Simulation summary

Task: estimate the r2SCAN molecular dynamics result for the recoil ejection of AlF from the surface of rearranged form of amorphous Al2O3 with F, then modified (O replaced by 2 F: 0.9 per nm²) (single trajectory, E_recoil = 27.5 eV, AlF with its bridging ligands kicked collectively along the outward normal, 3 Al–O + 1 Al–F + 1 F–Al bonds to the surface, Al depth 3.95 Å below the top atom, cell area 1.11 nm², 0 K) (remark: a learned potential made the glass).
Answer: ΔE_pot(t = 56.03 fs) 15.38 eV, ΔE_pot(t = 69.13 fs) 16.20 eV, ΔE_pot(t = 82.38 fs) 16.30 eV, ΔE_pot(t = 97.37 fs) 16.91 eV and ΔE_pot(t = 114.3 fs) 17.04 eV

Task: estimate the ωB97X-D3(BJ) result for the abstraction reaction HfF4 + GeH3 → HfF3 + GeH3F in the gas phase.
Answer: distance between the Hf and F atoms of the reacting bond in the first reactant 1.90 Å, MBO of the reacting Hf–F bond in reactant 1 0.98 and Hirshfeld partial charge on the Hf atom of the first reactant 1.07 e

Task: estimate the r2SCAN with HSE06 band edges result for manganese at an interstitial site in cubic ordered Ga0.75Al0.25P [P-43m, No. 215] (ordered alloy, chemical potentials referenced to the elemental phases) (remark: a lower state may be missing; not checked against measurements).
Answer: formation energy ΔEf with the Fermi level at the center of the bandgap 1.85 eV and equilibrium charge state for a mid-gap Fermi level 2 e

Q: What does hybrid DFT (HSE06) give for vanadium at an interstitial site in zinc-blende Si0.5Ge0.5 [F-43m, No. 216] (an ordered alloy, charge +2, spin 3/2, about Td symmetry, nucleus: Ge with 4 Si at 2.39 to 2.40 Å, 4.91 Å from the atom with the most spin, mean of 4 alike) (remark: the isotropic part lacks core polarization)?
A: The a_iso(⁷³Ge) is -3.38 MHz and the anisotropic ⁷³Ge hyperfine coupling constant b (A∥ = a + 2b) is -0.39 MHz.

Task: estimate the HISS result for a tellurium–aluminum defect pair (Te_Si–Al_Si) in c-Si (net magnetization 0 μB (q = +1), 1 μB (q = 0)) (remark: depends on the cell's size; such values missed their lab check).
Answer: energy released on relaxing charge state +1 from the equilibrium geometry of charge state 0 to its own 0.03 eV, Huang–Rhys factor on the q = +1 potential energy surface, starting from the q = 0 structure 1.5, effective phonon energy ħΩ in charge state +1, along the +1/0 configuration coordinate 20 meV, energy released on relaxing charge state 0 from the equilibrium geometry of charge state +1 to its own 0.02 eV, Huang–Rhys factor on the q = 0 potential energy surface, starting from the q = +1 structure 1.3 and effective phonon energy ħΩ in charge state 0, along the +1/0 configuration coordinate 18 meV

Q: What does HSE06 on r2SCAN geometries give for an O atom (neighbours Ga at 1.82 Å (which has 4 O), Ga at 1.87 Å (4 O), In at 2.27 Å (6 O); 2.66 Å from the defect) at an O vacancy (charge +2; the missing O was bonded to 2 Ga and 1 Zn; nearest metals Ga at 2.5 Å, Zn at 2.7 Å, Ga at 2.7 Å, Ga at 2.9 Å and Ga at 3.1 Å) in amorphous phase of In-Ga-Zn-O with 1:2:1 cation stoichiometry (remark: such values missed their lab check; a learned potential made the glass)?
A: The nuclear quadrupole coupling constant C_Q of ¹⁷O is 5.30 MHz and the quadrupolar asymmetry parameter ηQ is 0.53.

Q: What does ωB97M-V/SMD//B3LYP-D4 give for the TS2 structure on the Sn–O cleavage pathway of Sn(OH)F2-OSn(OH)3 (a molecular model of SnO2) reacting with HF in water (3 further explicit waters, etchant at 1 mol/L, a path on which the metal first binds the new group; at this point: Sn-O breaks)?
A: The WBI(Sn–O_leaving) is 0.04, the IAO charge on the central Sn atom is 2.09 e and the leaving O atom charge (IAO) is -0.89 e.

Task: estimate the PBEsol on HSE06 geometries result for Ba on Hf's site next to Sn on Hf's site in monoclinic HfO2 [P21/c] (charge -1, spin 1/2, about C1 symmetry, nucleus: Hf with 7 O at 1.98 to 2.34 Å, 2.23 Å from the atom with the most spin).
Answer: atomic spin population (Voronoi partitioning) -0.009 electrons

Q: What does RPBE on rescaled r2SCAN geometries give for one H atom captured by the Si monovacancy in hexagonal Ti3SiC2 [P6_3/mmc, No. 194] (H adjacent to 3 Ti) (remark: not checked against measurements)?
A: The ZPE-uncorrected E_bind(H_i–vacancy) with attraction taken as positive is 1.09 eV and the H–vacancy binding energy (relative to interstitial H, positive for attraction, with r2SCAN ZPE correction) is 1.01 eV.

Q: What does TASK give for oxygen vacancy with incorporated hydrogen near the interface between amorphous SiO2 and the amorphous InGaZnO4 beneath it (d_int = 5.6 Å (in a-SiO2, from interface #2)) (remark: one site in one model; shallow levels aren't counted; the passivant doesn't stay bonded at the defect)?
A: The preferred charge state for a Fermi level at the valence band top of amorphous InGaZnO4 is 3 e and the stable charge state at the CBM of amorphous InGaZnO4 is 1 e.

Q: What does r2SCAN molecular dynamics give for one impact of a neutral 25 eV Ar atom on WSe2 (monolayer) (0° (normal) incidence, 0.51 Å from Se at the surface top and 1.48 Å from W 1.7 Å below the top, 0 K, depth below the topmost host atom, negative for positions above it) (remark: one trajectory, not a mean)?
A: The projectile kinetic energy at 1.2 fs is 25.01 eV, the projectile kinetic energy at 7.1 fs is 24.92 eV, the projectile kinetic energy at 13 fs is 24.06 eV, the projectile kinetic energy at 19.3 fs is 19.13 eV, the projectile kinetic energy at 27.1 fs is 4.55 eV and the projectile kinetic energy at 28.8 fs is 3.28 eV.

Task: estimate the result of a mean-field microkinetic model on r2SCAN+rVV10//rev-vdW-DF2 (worse than guessing on published processes) for thermal ALD of nickel on Ni(111) from Ni(1-dimethylamino-2-propoxide)2 with O3 then H2 as co-reactants (doses: 10 Pa for 2 s then 100 Pa for 10 s then 100 Pa for 10 s, with 5 s purges, dmap: 1-dimethylamino-2-propoxide) (remark: this model missed its lab check; the model has no sink for the precursor's carbon, so any that stays limits growth; self-limited growth, with solid C favoured).
Answer: net growth per cycle (GPC) of Ni at 100 °C 0.64 atoms/nm²

Q: What does r2SCAN+rVV10 give for an α-In2Se3-type monolayer of Al2SSe2 (S-Al-Se-Al-Se from the bottom) (the polar form is the one with its fourfold metal below, lowest form kept from a search in a 1×1 cell, on the polar form's lattice, space group P3m1) (remark: not checked against measurements; only roughly relaxed, and may have returned to the polar or another known form)?
A: The relative energy with respect to the polar structure is -5.00 meV per 5-atom cell, the magnitude of the potential step across it is 1.99 V and the height difference h between the uppermost and lowermost atomic planes is 6.09 Å.

Q: What does transition-state theory with Eckart tunneling on r2SCAN-D4//ωB97X-D3(BJ) give for the gas-phase oxidative addition TaHCp2 + N2H4 → TaH(NH2)2Cp2 (remark: the same calculation in ωB97M-V missed its lab check on rates; needs a change of spin, so may be far slower; may be far slower at low pressure; a path in another spin may be far faster; strong spin-orbit coupling is left out)?
A: The log10 of the triplet-channel high-pressure limiting rate coefficient in cm³ molecule⁻¹ s⁻¹ at 100 °C is -26.9, the log10 of the triplet-channel high-pressure limiting rate coefficient in cm³ molecule⁻¹ s⁻¹ at 200 °C is -25.0, the log10 of the triplet-channel high-pressure limiting rate coefficient in cm³ molecule⁻¹ s⁻¹ at 300 °C is -23.4 and the log10 of the triplet-channel high-pressure limiting rate coefficient in cm³ molecule⁻¹ s⁻¹ at 400 °C is -22.0.

Q: What does hybrid DFT (HSE06) give for a vacancy–sulfur defect pair (V_O–S_O) in β-Ga2O3 (energetically preferred configuration in each charge state) (remark: not checked against measurements)?
A: The charge-state +2 relaxation volume, Fermi level pinned to the valence band edge is 15.5 Å3, the defect relaxation volume in charge state +2 at EF = E_CBM is 30.4 Å3, the sensitivity of the defect formation energy to biaxial tensile strain in the (001) plane, charge state +2, electron chemical potential at the VBM is -160 meV/% and the dE_f/dε (uniaxial stress ∥ [100], tensile ε > 0, q = +2, EF = E_VBM) is 14 meV/%.

Task: estimate the r2SCAN+rVV10 result for β-Si3N4(10-10) with 4.5 NH2 and 4.5 NH per nm², after adsorbing 3.0 HF per nm² (in-plane supercell area: 1.32 nm2).
Answer: mean Bader charge of added H bonded to 1 N 0.38 e and mean bonded H-N interatomic distance, added H attached to 1 N 1.017 Å

Task: estimate the HISS + one-dimensional multiphonon theory with HSE06 coupling result for nitrogen at an interstitial site in diamond (C) (net magnetization 0 μB (q = +1), 1 μB (q = 0)) (remark: such values missed their lab check badly, and real capture can be far faster).
Answer: σp(T = 300 K) for direct multiphonon capture of a hole at a defect of charge 0 2.6e-20 cm²

Task: estimate the r2SCAN on r2SCAN+rVV10 geometries result for a surface Pt atom (bonded to 9 Pt, and to N and Ti of the adsorbate; 0.2 Å above the adsorbate-free surface's top heavy atom; one of 2 alike) beside the adsorbed product of the step Ti(NMe2)4 → Ti(NMe2)3* + NMe2* on bare (111)-oriented platinum surface (surface concentration Γ = 0.94 nm⁻²) (remark: the program warned about the relaxation's electronic state; the product may have lower forms).
Answer: atoms-in-molecules (AIM) charge on Pt in the ground state 0.01 e and final-state Bader charge of Pt, including the core-hole charge 0.06 e

Task: estimate the DFT (PBEsol) result for Cl diffusion along the Σ11 (113)[1-10] symmetric tilt grain boundary in fcc Au (remark: the same calculation in r2SCAN missed its lab check).
Answer: segregation energy referenced to the solute's lowest-energy site in bulk Au (negative values favor segregation) -0.46 eV

Task: estimate the PBE0-D3(BJ)/SMD//B3LYP-D4 result for the aqueous reaction HF + Si(OH)3(Si(OH)3) → SiH(OH)3 + SiF(OH)3 (non-ionized species at 1 mol·L⁻¹ in pure water, solvent not modeled explicitly) (remark: checked against only a few measurements; the continuum hydrates HF too weakly).
Answer: ΔG of reaction (25 °C) -157.0 kJ mol⁻¹

Q: What does r2SCAN+rVV10 give for polar orthorhombic (Pca21) Hf0.5Zr0.5O2 with Sr on 3.12% of the cation sites and compensating vacancies on 1.56% of the O sites ((111) film at +1% biaxial strain, one quasi-random Zr16Hf15SrO63 cell, lowest unconstrained path found for polarization reversal in 32 formula units)?
A: The transition-state cell volume normalised by the number of cation sites is 33.81 Å3 and the calculated energy band gap (at the transition state) is 4.45 eV.

Q: What does ωB97X-D3(BJ) give for the reactant complex of the gas-phase reaction Ru(C2H5)Cp(CO)2 + Si(NH2)(OSiH3)3 → Ru(NH2)Cp(CO)2 + Si(OSiH3)3(CH2CH3) (singlet; second reactant: a molecular model of an amino group on oxide; surface modeled: silicon oxynitride)?
A: The Si–C separation for the bond created by the reaction is 5.50 Å and the Mayer bond order of the new Si–C bond made by the reaction is 0.00.

Q: What does harmonic transition-state theory on r2SCAN+rVV10//rev-vdW-DF2 give for the reaction Al(C2H5)3* + CuI* → Al(C2H5)3I* + Cu* on Al/Cu-terminated θ-CuAl2(101) (remark: the same calculation in rev-vdW-DF2 missed its lab check on barriers; only an estimate, as no saddle converged)?
A: The log10(kf/s⁻¹) at 200 °C, per site at unit coverages is -3.7, the log10(kf/s⁻¹) at 300 °C, per site at unit coverages is -1.0, the log10(kf/s⁻¹) at 400 °C, per site at unit coverages is 0.9 and the log10 of the reverse reaction rate per site in s⁻¹ at unit coverages and 300 °C is 3.2.

Q: What does DFT (r2SCAN) give for the oxygen vacancy with an added hydrogen atom near the interface of amorphous Al2O3 deposited on β-Ga2O3(-201) (d_int = 0.7 Å (in a-Al2O3, from interface #2)) (remark: one site in one model; the passivant doesn't stay bonded at the defect; its depth differs with its charge; the same calculation in HSE06 missed its lab check)?
A: The (+3/+1) CTL referenced to the VBM of β-Ga2O3 is 2.51 eV.

Q: What does optB88-vdW//rev-vdW-DF2 give for the surface step Al(CH3CH(CH2)CH3)3(a) → Al(CH3CH(CH2)CH3)2(a) + CH3CH(CH2)CH3(a) over the Al-terminated (10-11) surface of Ni2Al3 (remark: this method puts whole depositions too far uphill)?
A: The energy change of the surface reaction, each species adsorbed on its own is -0.84 eV.

Task: estimate the HSE06 on r2SCAN geometries result for an O atom (bonded to 1 In and 2 Ga; 2.96 Å from the defect) at interstitial H (charge +1; as a hydroxyl; nearest metals Zn at 2.4 Å, Zn at 2.6 Å, Ga at 2.6 Å, In at 2.8 Å and Ga at 2.8 Å) in amorphous phase of In-Ga-Zn-O with 1:1:2 cation stoichiometry (remark: such values missed their lab check; a learned potential made the glass).
Answer: nuclear quadrupole coupling constant C_Q of ¹⁷O 5.02 MHz

Task: estimate the DD-PBE0 result for H interstitial in amorphous In-Sb-O (In:Sb = 5:1) (per-site values, averaged) (remark: a learned potential made the glass; leaves out levels buried in the valence band, so may be too shallow).
Answer: occupied Kohn-Sham level of H relative to the CBM, charge state -1 -2.34 eV

Task: estimate the LAK on r2SCAN geometries result for an H atom (neighbours Zn at 1.85 Å (which has 4 O), In at 1.87 Å (4 O); nearest O at 2.51 and 2.54 Å) at interstitial H (charge -1; as H on metal; nearest metals Zn at 1.8 Å, In at 1.9 Å, Ga at 2.6 Å, Ga at 3.0 Å and In at 3.0 Å) in amorphous phase of In-Ga-Zn-O with 3:2:1 cation stoichiometry (remark: such values missed their lab check, which had only other elements; a learned potential made the glass; usually not the lowest form at this charge).
Answer: ²H NMR quadrupolar coupling parameter C_Q 0.040 MHz and quadrupolar asymmetry parameter ηQ 0.29

Q: What does collision theory for hard spheres 5 Å across give for the gas-phase insertion Mo((CH3)3CN)2Cl2 + SiF2 → Mo((CH3)3CN)2(SiClF2)Cl (remark: not checked against measurements; no saddle was found, and the real rate may be far lower; may be far slower at low pressure)?
A: The base-10 logarithm of an upper limit to the limiting high-pressure rate constant k∞ in cm³ molecule⁻¹ s⁻¹ at 100 °C is -9.5, the base-10 logarithm of an upper limit to the limiting high-pressure rate constant k∞ in cm³ molecule⁻¹ s⁻¹ at 200 °C is -9.5, the base-10 logarithm of an upper limit to the limiting high-pressure rate constant k∞ in cm³ molecule⁻¹ s⁻¹ at 300 °C is -9.4 and the base-10 logarithm of an upper limit to the limiting high-pressure rate constant k∞ in cm³ molecule⁻¹ s⁻¹ at 400 °C is -9.4.

Task: estimate the RPBE result for Al substituting for Si at the coincidence interface of tetragonal MoSi2(110) with Ta-terminated WC-type TaN(0001) (one solute atom per 0.71 nm², matched at 4:9 surface cells, rotated by 0.1°, TaN strained by 2.8% and 2.5%) (remark: the same calculation in r2SCAN missed its lab check; an idealized interface, with no sites tried inside the TaN; the conductor would break within itself first).
Answer: Δ(2γ_int) per solute atom in the Rice-Wang model, solute on the TaN fracture surface (negative = embrittling) 0.73 eV

Q: What does DFT (r2SCAN) give for a regular Si-Si bond with added 2 H near the interface of SiO2 on relaxed Si0.25Ge0.75(001) (z = 0.7 Å into Si0.25Ge0.75, with z = 0 at interface 2) (remark: one site in one model; shallow levels aren't counted)?
A: The charge state with the lowest formation energy at every Fermi level in the Si0.25Ge0.75 gap is 0.00 e.

Q: What does DFT (r2SCAN) give for a Zn atom (bonded to 4 O; 3.57 Å from the defect) at interstitial H (charge -1; as H on metal; nearest metals In at 1.8 Å, Zn at 1.9 Å, Zn at 2.1 Å, In at 2.9 Å and In at 2.9 Å) in amorphous ternary oxide containing indium and zinc in a mole ratio of 1 to 2 (remark: such values missed their lab check; a learned potential made the glass; usually not the lowest form at this charge)?
A: The C_Q (e²qQ/h) of ⁶⁷Zn is -14.8 MHz and the quadrupolar asymmetry parameter ηQ is 0.87.